When Mg$_{2}$SnSe$_{3}$ (P-3m1) is calculated with GGA-PBE, the average electron effective mass is 0.26 m₀.
When Cd$_{4}$P$_{6}$ICl (C2) ((010)-plane biaxial strain: +1.6%) is calculated with r²SCAN, the maximum first-shell bond length around phosphorus is 2.206 angstrom and the strain component in the direction normal to (010) is -1.298 %.
When Hg$_{2}$SbCl (R3m) is calculated with revPBE, the calculated bandgap is 0.00 eV.
We ran GGA-PBEsol on AuSbO$_{2}$ (R-3m) (at 2.5 gigapascals) and found that its atomic volume is 16.6 A^3/atom.